Calculated properties

[PET-MAD-S 1.6 (machine-learned potential)] monoclinic B5P2AsSb2 (space group C2): lowest q = 0 optical phonon frequency ν_opt (minus sign if imaginary) = 162.3 cm^-1
[PET-OMat-S (machine-learned potential)] monoclinic HfZrCoAs (space group P21/m): lowest q = 0 optical phonon frequency ν_opt (minus sign if imaginary) = 86.65 cm^-1
[DFT-LDA] tetragonal LaAgOSe (space group P4/nmm): lowest q = 0 optical phonon frequency ν_opt (minus sign if imaginary) = 50.86 cm^-1
[GGA-PBEsol] rhombohedral Sr4Te3 (space group R-3m): lowest q = 0 optical phonon frequency ν_opt (minus sign if imaginary) = 38.35 cm^-1
[MACE-MPA-0 (machine-learned potential)] tetragonal Y2HfRh2 (space group P4/mbm): lowest q = 0 optical phonon frequency ν_opt (minus sign if imaginary) = 44.69 cm^-1
[EAM (force field)] trigonal Co3AgCu2 (space group P3m1): lowest q = 0 optical phonon frequency ν_opt (minus sign if imaginary) = 49.19 cm^-1
[PET-MAD-S 1.6 (machine-learned potential)] trigonal SrCaCu2P2 (space group P-3m1): lowest q = 0 optical phonon frequency ν_opt (minus sign if imaginary) = 97.03 cm^-1
[GGA-PBEsol] orthorhombic La2NiGaSi2 (space group Imm2): lowest q = 0 optical phonon frequency ν_opt (minus sign if imaginary) = 74.85 cm^-1
[SevenNet-0 (machine-learned potential)] tetragonal SrCu2AsSb (space group P4/nmm): lowest q = 0 optical phonon frequency ν_opt (minus sign if imaginary) = -35.63 cm^-1
[PET-OMat-S (machine-learned potential)] Au4Ag4Sn (space group I4/mmm): lowest q = 0 optical phonon frequency ν_opt (minus sign if imaginary) = 42.93 cm^-1
[SevenNet-0 (machine-learned potential)] monoclinic Sr2Sc2O5 (space group C2/m): lowest q = 0 optical phonon frequency ν_opt (minus sign if imaginary) = 97.59 cm^-1
[PET-OMat-S (machine-learned potential)] trigonal ZrNb3CN3 (space group P3m1): lowest q = 0 optical phonon frequency ν_opt (minus sign if imaginary) = 109.6 cm^-1
[rVV10] monoclinic BiSbSeTe2 (space group Cm): lowest q = 0 optical phonon frequency ν_opt (minus sign if imaginary) = 35.68 cm^-1
[EAM (force field)] Ta3Ni2 (space group I4/mmm): lowest q = 0 optical phonon frequency ν_opt (minus sign if imaginary) = 84.10 cm^-1
[PET-OMAD-S (machine-learned potential)] hexagonal LaScCu4 (space group P6/mmm) (remark: doubtful: it relaxed to a cell whose proportions differ from the given one's by over 8%): lowest q = 0 optical phonon frequency ν_opt (minus sign if imaginary) = 52.10 cm^-1
[PET-OMAD-S (machine-learned potential)] CaMg4Ag2 (space group P42/mnm): lowest q = 0 optical phonon frequency ν_opt (minus sign if imaginary) = 49.51 cm^-1
[SevenNet-l3i5 (machine-learned potential)] tetragonal CrTiCN (space group P4mm): lowest q = 0 optical phonon frequency ν_opt (minus sign if imaginary) = 105.8 cm^-1
[GGA-PBEsol] orthorhombic Ca2MgSe3 (space group Immm): lowest q = 0 optical phonon frequency ν_opt (minus sign if imaginary) = 91.30 cm^-1
[PET-MAD-S 1.6 (machine-learned potential)] tetragonal Ag2GaBS4 (space group I-4): lowest q = 0 optical phonon frequency ν_opt (minus sign if imaginary) = 32.43 cm^-1
[PET-MAD-S 1.6 (machine-learned potential)] monoclinic Cd2ZnTe3 (space group C2): lowest q = 0 optical phonon frequency ν_opt (minus sign if imaginary) = 39.37 cm^-1
[PET-OMAD-S (machine-learned potential)] orthorhombic CsRbPb2Bi2 (space group Imm2): lowest q = 0 optical phonon frequency ν_opt (minus sign if imaginary) = 32.71 cm^-1
[GGA-PBEsol] cubic ScZrNi2 (space group Fm-3m): lowest q = 0 optical phonon frequency ν_opt (minus sign if imaginary) = 72.66 cm^-1
[PET-MAD-S 1.6 (machine-learned potential)] Zr3Rh2AuAl3 (space group P-62m): lowest q = 0 optical phonon frequency ν_opt (minus sign if imaginary) = 96.03 cm^-1
[PET-OMAD-S (machine-learned potential)] rhombohedral CuGaSn (space group R-3m): lowest q = 0 optical phonon frequency ν_opt (minus sign if imaginary) = 52.69 cm^-1
[MACE-MPA-0 (machine-learned potential)] orthorhombic La3InGe (space group Fmmm): lowest q = 0 optical phonon frequency ν_opt (minus sign if imaginary) = 42.98 cm^-1
[GGA-PBEsol] hexagonal La3ZnAl3Si2 (space group P-62m): lowest q = 0 optical phonon frequency ν_opt (minus sign if imaginary) = 79.53 cm^-1
[GGA-PBEsol] HfTiCu (space group I4mm): lowest q = 0 optical phonon frequency ν_opt (minus sign if imaginary) = 139.5 cm^-1
[PET-OMat-S (machine-learned potential)] orthorhombic SrNi4P2 (space group Cmmm): lowest q = 0 optical phonon frequency ν_opt (minus sign if imaginary) = 90.12 cm^-1
[PET-OMat-S (machine-learned potential)] monoclinic Mn3Zn2Ga2 (space group C2/m): lowest q = 0 optical phonon frequency ν_opt (minus sign if imaginary) = 100.1 cm^-1
[MACE-MPA-0 (machine-learned potential)] rhombohedral KBiSe2 (space group R3m): lowest q = 0 optical phonon frequency ν_opt (minus sign if imaginary) = 59.71 cm^-1
[GGA-PBEsol] monoclinic IrBiSb (space group P21/c): lowest q = 0 optical phonon frequency ν_opt (minus sign if imaginary) = 56.32 cm^-1
[PET-OMAD-S (machine-learned potential)] Zr2NbSi2 (space group P4/mbm): lowest q = 0 optical phonon frequency ν_opt (minus sign if imaginary) = 101.5 cm^-1